Calculated properties

1. 4H-SiC (P63mc), B migration by the vacancy mechanism, path: the lowest for long-range travel within one plane, on C's site, paired with a vacancy of C, charge -1: PBEsol (remark: a rival form or path lies close; not checked against measurements) minimum eigenvalue of ΔP_ij = P_ij(saddle) − ⟨P_ij(ground state)⟩, averaged over orientations, P being the elastic dipole tensor (positive for expansion) -11.8 eV, second-largest eigenvalue of the migration dipole tensor P_sad − ⟨P_gs⟩, ground state averaged over its orientations, positive sign for dilation -10.5 eV, ΔP_max, largest principal elastic dipole of the transition state after subtracting the orientation-averaged ground-state dipole (positive for dilatation of the crystal) 28.3 eV
2. HfO2 (Pca21), interstitial Cu (Cu_{i}) diffusion, path: the lowest for long-range travel along one line, charge +2: PBEsol (remark: the supercell may bias an open shell's anisotropy; not checked against measurements) minimum eigenvalue of ΔP_ij = P_ij(saddle) − ⟨P_ij(ground state)⟩, averaged over orientations, P being the elastic dipole tensor (positive for expansion) -5.5 eV, second-largest eigenvalue of the migration dipole tensor P_sad − ⟨P_gs⟩, ground state averaged over its orientations, positive sign for dilation 0.1 eV, ΔP_max, largest principal elastic dipole of the transition state after subtracting the orientation-averaged ground-state dipole (positive for dilatation of the crystal) 12.9 eV